First-principles data

r2SCAN+rVV10 run on KIn4(PF6)4Br in I4 finished: magnetic moment = 0.00 μB/atom
G0W0@r2SCAN run on B2CN in No. 38 finished: inelastic mean free path of electrons at 5 eV by G0W0 = 1.3 nm, lifetime of holes at 2 eV by G0W0 = 1.8 fs, inelastic mean free path of holes at 2 eV by G0W0 = 1.1 nm
r2SCAN+rVV10 run on Rb2NiAs2 in No. 63 finished: static dielectric constant = 11.5
PBEsol run on HfBeGa2 in P4/mmm, (101) surface finished: surface energy = 1.79 J/m2
Boltzmann equation in PET-MAD, on a structure that the potential relaxed and DFT didn't run on WO2 in No. 62, temperature: 300, grain: 50 finished: mean lattice thermal conductivity in grains of 50 nm at 300 K by the Boltzmann equation in a learned potential = 7.40 W/(m K)
HSE06 run on CuNb3O8 in No. 2, temperature: 300 finished: lattice thermal conductivity in its best direction at 300 K by the Boltzmann equation in HSE06 = 9.18 W/(m K), mean lattice thermal conductivity with one isotope of each element at 300 K by the Boltzmann equation in HSE06 = 6.64 W/(m K), share of the heat-carrying phonons' scattering that is by four-phonon collisions at 300 K by the Boltzmann equation in HSE06 = 9.5 %, free path beyond which half of the heat is carried at 300 K by the Boltzmann equation in HSE06 = 16.5 nm, lattice thermal conductivity along a at 300 K by the Boltzmann equation in HSE06 = 7.63 W/(m K), lattice thermal conductivity along b at 300 K by the Boltzmann equation in HSE06 = 8.88 W/(m K)
r2SCAN run on Mg2AlB6 in P6/mmm finished: density = 2.84 g/cm³, energy above competing phases = -1 meV/atom, cohesive energy = 5.09 eV/atom, states at Fermi level = 0.15 per eV per atom
r2SCAN+rVV10 run on OsBeSi in No. 107 finished: computed band gap = 0.66 eV
r2SCAN run on GeSi9C10 in P3m1, (11-20) surface finished: surface energy = 3.05 J/m2
r2SCAN+U run on CuGaO2 in No. 33 finished: magnetic moment = 0.00 μB/atom
r2SCAN run on ScMn4Co8Ga3 in No. 221 finished: magnetic moment = 1.22 μB/atom
r2SCAN+U, with HSE06's ε∞ run on CaVO3 in No. 2 finished: highest vibration at Γ, with the longitudinal shift = 846 cm⁻¹, largest principal refractive index = 2.19
HSE06 with spin-orbit coupling run on SrPb2BiAuS5 in No. 8 finished: band gap with spin-orbit coupling in HSE06 = 1.05 eV, spin splitting at the valence edge in HSE06 = 68 meV, spin splitting at the conduction edge in HSE06 = 120 meV, linear coefficient of the conduction edge's spin splitting in HSE06 = 1.50 eV Å, share of Rashba's pattern in the conduction edge's spins in HSE06 = 75 %, share of the conduction edge's spins on one axis in HSE06 = 91 %
r2SCAN+rVV10 run on ZrN in P-3m1 finished: width of the hyperbolic range of photon energy = 0.00 eV, chroma C* = 19, lightness L* = 69, redness a* = 7, yellowness b* = 17, least plasma energy over polarisations = 3.47 eV
r2SCAN run on SiO2 in No. 9, (110) slab finished: surface energy = 1.34 J/m2 [experiment: SiO2 (amorphous): mean surface energy = 0.26 J/m² (296 K, total surface energy (enthalpy), heat of solution)]
r2SCAN run on Ta2VWSe6 in No. 182 finished: volume = 20.1 Å³/atom